compound & symmetry & system & method & remark & result \\
\hline
Ti2CuAl3 & R-3m & - & HSE & - & density of states within about 0.4 eV of the Fermi level 0.339 states/eV per atom; spin polarisation near the Fermi level -39.14 %; largest spin moment on one atom 0.873 μB \\
W2Sn2SSe7 & P3m1 & - & vdW-DF-cx & - & density of states within about 0.4 eV of the Fermi level 0.216 states/eV per atom \\
tin monotelluride & P6$_3$/mmc, No. 194 & - & LDA & - & density of states within about 0.4 eV of the Fermi level 0.222 states/eV per atom; highest zone-centre vibration of the computed cell 138.4 cm⁻¹ \\
Hf1 Pt2 S10 Ta2 & C2/m, No. 12 & +1.5% biaxial strain parallel to (100), zero out-of-plane strain & r2SCAN+D3(BJ) & - & density of states within about 0.4 eV of the Fermi level 0.314 states/eV per atom; energy relative to the unstrained cell 5.104 meV/atom; mean in-plane stress, positive in tension 2.570 GPa \\
AuAgIn4 & P4/mmm & - & GGA-PBEsol & - & density of states within about 0.4 eV of the Fermi level 0.334 states/eV per atom; highest zone-centre vibration of the computed cell 156.4 cm⁻¹ \\
LaCoGe & P4/nmm & - & GGA-PBEsol & doubtful: it relaxed to a cell whose proportions differ from the given one's by over 8% & density of states within about 0.4 eV of the Fermi level 0.775 states/eV per atom; spin polarisation near the Fermi level 12.30 %; largest spin moment on one atom 0.437 μB \\
Sc3Ni2Zn & P4/mmm & - & HSE & - & density of states within about 0.4 eV of the Fermi level 0.507 states/eV per atom; highest zone-centre vibration of the computed cell 263.9 cm⁻¹ \\
niobium disulphide & C2/m, No. 12 & - & EV93 & - & density of states within about 0.4 eV of the Fermi level 0.521 states/eV per atom \\
RuCoNi2Si8 & P4/mmm & - & GGA-PBEsol & - & density of states within about 0.4 eV of the Fermi level 0.331 states/eV per atom; shear modulus (Hill average) 54.72 GPa; Young's modulus (Hill average) 148.3 GPa; elastic constant C11 200.7 GPa; elastic constant C12 149.4 GPa; elastic constant C13 154.8 GPa \\
Al1 In5 N3 P3 & P3m1, No. 156 & - & GGA-PBEsol & - & density of states within about 0.4 eV of the Fermi level 0.068 states/eV per atom \\
Y2ZnIn & P4/mmm & - & HSE & - & density of states within about 0.4 eV of the Fermi level 0.500 states/eV per atom \\
Cr2IrAu5 & I4/mmm & - & LDA & - & density of states within about 0.4 eV of the Fermi level 0.709 states/eV per atom; spin polarisation near the Fermi level 64.73 %; largest spin moment on one atom 3.373 μB \\
Cr1 Mo2 Pt8 W1 & I4/mmm, No. 139 & - & WC & - & density of states within about 0.4 eV of the Fermi level 0.770 states/eV per atom; spin polarisation near the Fermi level 3.44 %; largest spin moment on one atom 1.202 μB \\
Nb1 W3 & P4/mmm, No. 123 & - & HSE & - & density of states within about 0.4 eV of the Fermi level 0.305 states/eV per atom \\
LaCuIn3 & Fmm2 & - & BEEF-vdW & - & density of states within about 0.4 eV of the Fermi level 0.420 states/eV per atom \\
Ge2Si3C2 & R3m & - & r²SCAN & - & density of states within about 0.4 eV of the Fermi level 0.124 states/eV per atom \\
Sn7Pb & P-43m & - & PBEsol+D3(BJ) & - & density of states within about 0.4 eV of the Fermi level 0.125 states/eV per atom \\
C1 O1 Zr2 & P4/mmm, No. 123 & - & MS2 & - & density of states within about 0.4 eV of the Fermi level 0.348 states/eV per atom \\
Al1 C1 N1 Ti3 & P$\bar{3}$m1, No. 164 & - & SCAN+rVV10 & - & density of states within about 0.4 eV of the Fermi level 0.396 states/eV per atom \\
Al2 Ga1 V3 Zn6 & C2/m, No. 12 & -2.25% biaxial strain parallel to (001), zero out-of-plane strain & GGA-PBEsol & - & density of states within about 0.4 eV of the Fermi level 0.374 states/eV per atom; energy relative to the unstrained cell 15.28 meV/atom; mean in-plane stress, positive in tension -8.587 GPa \\
Au2 Cu1 Ga3 Sn3 Zr3 & P$\bar{1}$, No. 2 & (010)-plane biaxial strain: -2% & r²SCAN & - & density of states within about 0.4 eV of the Fermi level 0.384 states/eV per atom; energy relative to the unstrained cell 7.623 meV/atom; mean in-plane stress, positive in tension -3.324 GPa \\
Fe1 Rh10 Ru1 & C2/m, No. 12 & - & vdW-DF2 & not the ground state & density of states within about 0.4 eV of the Fermi level 1.518 states/eV per atom; spin polarisation near the Fermi level 7.01 %; largest spin moment on one atom 2.965 μB \\
Ga2 In2 N3 Sb1 & Pm, No. 6 & - & r²SCAN & - & density of states within about 0.4 eV of the Fermi level 0.116 states/eV per atom \\
Cu9 Li1 Pd2 & P$\bar{3}$m1, No. 164 & - & HISS & - & density of states within about 0.4 eV of the Fermi level 0.198 states/eV per atom; highest zone-centre vibration of the computed cell 370.2 cm⁻¹; energy of mixing from PdCu3 and LiCu3 in the Pm-3m structure -14.75 meV/atom \\